DFT results

alarsite (aluminum arsenate), (0001) in-plane biaxial strain of +1%
functional: PBE
energy relative to the unstrained structure: 0.388 meV per atom
mean in-plane stress (negative in compression): 0.599 GPa

AgBiPCl, 2D sheet, in-plane strain: +1%, biaxial
functional: MACE-MPA-0 (machine-learned potential)
energy relative to the unstrained structure: 0.663 meV per atom
mean in-plane stress (σxx + σyy)/2 (negative in compression): 0.310 N/m

Mo4SSe3Te4 (space group Pm), -1.6% uniaxial strain along [010]
functional: rev-vdW-DF2
energy relative to the unstrained structure: 2.718 meV per atom
longitudinal stress in uniaxial tension (+) or compression (−): -2.406 GPa

cubic Si5Ge3 (space group P-43m, cubic), (110) in-plane biaxial strain of -1%
functional: GFN1-xTB (tight binding)
energy relative to the unstrained structure: 2.235 meV per atom
mean in-plane stress (negative in compression): -1.574 GPa

trigonal InGaP2 (space group P3m1, trigonal), (0001) in-plane biaxial strain of +3%
functional: GFN1-xTB (tight binding)
energy relative to the unstrained structure: 17.57 meV per atom
mean in-plane stress (negative in compression): 3.733 GPa

orthorhombic IrCo3 (space group Cmmm, orthorhombic), (001) in-plane biaxial strain of +1.5%
functional: SevenNet-l3i5 (machine-learned potential)
energy relative to the unstrained structure: 7.722 meV per atom
mean in-plane stress (negative in compression): 6.867 GPa

In2GaAlP4 (space group R3m), +1.2% uniaxial strain along [11-20]
functional: GFN1-xTB (tight binding)
energy relative to the unstrained structure: 0.815 meV per atom
longitudinal stress in uniaxial tension (+) or compression (−): 0.971 GPa

trigonal PdAu3Sn (space group P3m1, trigonal), (0001) biaxial strain, ε∥ = -2.25%, ε⊥ = 0
functional: r2SCAN
remark: doubtful
energy relative to the unstrained structure: 17.72 meV per atom

inverse perovskite Ba3PbO, (001) in-plane biaxial strain of -1.6%
functional: PBE+D3(BJ)
energy relative to the unstrained structure: 4.664 meV per atom
mean in-plane stress (negative in compression): -1.417 GPa

2H-zinc sulfide, (0001) in-plane biaxial strain of -0.5%
functional: Stillinger-Weber (force field)
energy relative to the unstrained structure: 0.355 meV per atom
mean in-plane stress (negative in compression): -0.571 GPa

tetragonal silver indium selenide (AgInSe2) (space group P4/nmm, tetragonal), (001) in-plane biaxial strain of -1.5%
functional: PET-OMAD-S (machine-learned potential)
energy relative to the unstrained structure: 3.232 meV per atom
mean in-plane stress (negative in compression): -1.510 GPa

monoclinic indium monosulfide (InS) (space group C2/m, monoclinic), (010) biaxial strain, ε∥ = +3%, ε⊥ = 0
functional: LDA
energy relative to the unstrained structure: 14.99 meV per atom
mean in-plane stress (negative in compression): 3.343 GPa

monoclinic Mo2S3Se (space group P21/m, monoclinic), (001) in-plane biaxial strain of -2.4%
functional: GFN1-xTB (tight binding)
remark: doubtful: it relaxed to a cell whose proportions differ from the given one's by over 8%
energy relative to the unstrained structure: 12.32 meV per atom
mean in-plane stress (negative in compression): -4.618 GPa

monoclinic Y2GeSiO7 (space group Cm, monoclinic), (010) in-plane biaxial strain of +1.5%
functional: PBE
energy relative to the unstrained structure: 3.790 meV per atom
mean in-plane stress (negative in compression): 3.079 GPa

rhombohedral AlGaF6 (space group R-3, rhombohedral), (0001) in-plane biaxial strain of +1.5%
functional: PBE
energy relative to the unstrained structure: 0.138 meV per atom
mean in-plane stress (negative in compression): 0.787 GPa

tausonite (strontium titanate), +1.6% uniaxial deformation along [110], cell otherwise fixed
functional: PBE
energy relative to the unstrained structure: 2.945 meV per atom
longitudinal stress in uniaxial tension (+) or compression (−): 4.815 GPa

alpha-berlinite aluminum phosphate, -3% uniaxial strain parallel to [11-20]
functional: PET-OMat-S (machine-learned potential)
energy relative to the unstrained structure: 2.527 meV per atom
longitudinal stress in uniaxial tension (+) or compression (−): -1.942 GPa

orthorhombic RhIr3O8 (space group Cmmm, orthorhombic), (001) biaxial strain, ε∥ = +2%, ε⊥ = 0
functional: MACE-MPA-0 (machine-learned potential)
energy relative to the unstrained structure: 12.99 meV per atom
mean in-plane stress (negative in compression): 9.006 GPa

tetragonal LaLuAl2O6 (space group I-42m, tetragonal), +2% uniaxial deformation along [110], cell otherwise fixed
functional: MACE-MPA-0 (machine-learned potential)
energy relative to the unstrained structure: 3.787 meV per atom
longitudinal stress in uniaxial tension (+) or compression (−): 5.572 GPa

orthorhombic Fe4Co (space group Fmmm, orthorhombic), +3% uniaxial deformation along [100], cell otherwise fixed
functional: MEAM (force field)
energy relative to the unstrained structure: 7.223 meV per atom
longitudinal stress in uniaxial tension (+) or compression (−): 6.412 GPa

monoclinic In5GaAs6 (space group Cm, monoclinic), [001], [010] shear strain component = +4.5%
functional: PBEsol
energy relative to the unstrained structure: 5.067 meV per atom
shear stress: 1.329 GPa

tetragonal Mg2CdZnO4 (space group P4/mmm, tetragonal), +2% uniaxial deformation along [110], cell otherwise fixed
functional: PBE
energy relative to the unstrained structure: 3.146 meV per atom
longitudinal stress in uniaxial tension (+) or compression (−): 4.770 GPa

monoclinic Ru2GaP (space group P21, monoclinic), -3% uniaxial deformation along [001], cell otherwise fixed
functional: MACE-MPA-0 (machine-learned potential)
energy relative to the unstrained structure: 10.37 meV per atom
longitudinal stress in uniaxial tension (+) or compression (−): -8.449 GPa

orthorhombic CdZn3S2Te2 (space group Cmm2, orthorhombic), (010) biaxial strain, ε∥ = +2%, ε⊥ = 0
functional: Stillinger-Weber (force field)
energy relative to the unstrained structure: 10.12 meV per atom
mean in-plane stress (negative in compression): 3.098 GPa